Task: estimate the transition-state theory on rev-vdW-DF2//r2SCAN+rVV10 result for the etch step (*Si)2(*SiCl)Si• + CH3Cl(g) → (*Si)2(*SiCl)SiCl + CH3(g) (the dangling bond taking Cl from CH3Cl) on (2×1)-reconstructed Si(100) carrying one Cl on every dimer atom (1.18 nm² slab cell) (remark: r2SCAN+rVV10 missed its lab check on barriers; semilocal DFT tends to lower or remove radicals' barriers).
Answer: log10 of the rate of passing over the activation barrier in s⁻¹ per available site, gas reactant at 1 Torr, 25 °C 3.7, log10 of the rate of passing over the activation barrier in s⁻¹ per available site, gas reactant at 1 Torr, 250 °C 3.4, log10 of the rate of passing over the activation barrier in s⁻¹ per available site, gas reactant at 1 Torr, 600 °C 3.4, log10 of the unimolecular rate constant in s⁻¹ at 25 °C, adsorbed state to transition state 9.5, log10 of the unimolecular rate constant in s⁻¹ at 250 °C, adsorbed state to transition state 10.7 and log10 of the unimolecular rate constant in s⁻¹ at 600 °C, adsorbed state to transition state 11.4

Q: What does transition-state theory on RPBE//r2SCAN+rVV10 give for the reaction SiH3CH3(g) + H* → SiH2CH3* + H2(g) (exchange with a surface group; the two bonds swap partners) at a surface Ge atom next to Si on H-passivated Si(001)-2×1 (A_cell = 2.36 nm²) (remark: not checked against measurements)?
A: The log10 of the pseudo-first-order rate constant (s⁻¹) for reaction of a free site with the gas at 1 Torr and 400 °C is -13.3, the log10 of the pseudo-first-order rate constant (s⁻¹) for reaction of a free site with the gas at 1 Torr and 600 °C is -9.4, the log10 of the pseudo-first-order rate constant (s⁻¹) for reaction of a free site with the gas at 1 Torr and 800 °C is -6.9 and the log10 of the pseudo-first-order rate constant (s⁻¹) for reaction of a free site with the gas at 1 Torr and 1000 °C is -5.1.

Task: estimate the transition-state theory on ωB97M-V//r2SCAN+rVV10 result for the etch step (*O)2Si(OH)2 + HF(g) → (*O)2SiF(OH) + H2O(g) (HF replacing OH) on amorphous SiO2 surface bearing 4.1 OH per square nanometre (initial Si site coordination: 4 O at 1.60/1.63/1.64/1.64 Å, A_cell = 1.45 nm²) (remark: r2SCAN+rVV10 missed its lab check on barriers; one patch of a glass that a learned potential made; one site of one small amorphous model; the surface is metastable, as it has a lower form).
Answer: log10 of the rate of passing over the activation barrier in s⁻¹ per available site, gas reactant at 1 Torr, 25 °C -3.7, log10 of the rate of passing over the activation barrier in s⁻¹ per available site, gas reactant at 1 Torr, 250 °C -1.2, log10 of the rate of passing over the activation barrier in s⁻¹ per available site, gas reactant at 1 Torr, 600 °C 0.2, log10 of the unimolecular rate constant in s⁻¹ at 25 °C, adsorbed state to transition state -2.4, log10 of the unimolecular rate constant in s⁻¹ at 250 °C, adsorbed state to transition state 3.7 and log10 of the unimolecular rate constant in s⁻¹ at 600 °C, adsorbed state to transition state 6.9